First-principles data

ε-Au<sub>3</sub>In(100) surface, thickness t = 4.7 Å | DFT (PBEsol) | work function: 4.8 eV
rutile vanadium dioxide(100) surface (P4<sub>2</sub>/mnm, tetragonal), thickness t = 6.9 Å | DFT (PBE) (remark: doubtful) | work function: 5.4 eV; vs experiment: VO2 (P21/c): work function 4.81 eV
CoAl<sub>2</sub>(001) surface (I4/mmm, tetragonal), thickness t = 16.6 Å | r2SCAN meta-GGA | work function: 2.8 eV
platinum ditelluride (PtTe<sub>2</sub>), (10-10)-oriented slab, thickness ≈ 10 Å, Se substituted for the outermost Te | DFT (PBEsol) | work function: 5.3 eV
ordered NiGe<sub>0.5</sub>Si<sub>0.5</sub>, (010)-oriented slab, thickness ≈ 12 Å, indices referred to the ordered cell, Ti substituted for the outermost Ge | r2SCAN meta-GGA (remark: doubtful) | work function: 4.1 eV
CoZn(10-10) surface (P6<sub>3</sub>/mmc, hexagonal), thickness t = 4.5 Å | DFT (PBE) | work function: 4.6 eV
NiAl5 (C2/m), (100) surface, 6.7 Å film | DFT (PBE) | work function: 4.1 eV
La<sub>3</sub>Sc(100) surface (Imm2, orthorhombic), thickness t = 7.2 Å | DFT (PBEsol) | work function: 2.9 eV